Computed values

Q: What does hybrid DFT (HSE06) give for an O vacancy near the SiO2/4H-SiC(11-20) interface (at a depth of 4.0 Å in amorphous SiO2 from interface 2, 2-fold coordinated by Si) (remark: one site in one model; a metastable level; not converged with the cell's size; this method missed its lab check)?
A: The thermodynamic charge-state transition energy (+2/+1) measured from the valence band top of 4H-SiC is 1.14 eV, the +2/+1 charge-transition level with respect to the 4H-SiC CBM, positive below it is 1.99 eV, the defect level (+2/+1) above EV of a-SiO2 is 3.34 eV, the thermodynamic transition level (+2/+1), energy below the conduction band minimum of amorphous SiO2 is 4.14 eV, the thermodynamic charge-state transition energy (+1/0) measured from the valence band top of 4H-SiC is 0.36 eV and the +1/0 charge-transition level with respect to the 4H-SiC CBM, positive below it is 2.78 eV.